Computed values

We ran DFT (r2SCAN) on Pt_Si[0] in Pt2CaGeSi (space group P4/nmm) (30 atoms/cell) and found that its mean density of states in a window of roughly ±0.4 eV centred on E_F is 0.445 states/eV per atom.